## gas-phase reaction Ga(tfac)3 → Ga(tfac)2 + tfac, tfac: trifluoroacetylacetonato
ωB97M(2)//PBE0-D3(BJ) results
remark: not checked against measurements
BDE_298: 410.7 kJ mol⁻¹

## gas-phase reaction MnCp(CO)2(NCMe) → MnCp(CO)(NCMe) + CO, NCMe: acetonitrile
ωB97M(2)//PBE0-D3(BJ) results
remark: this method missed its lab check; far from the other functionals
BDE_298: 266.4 kJ mol⁻¹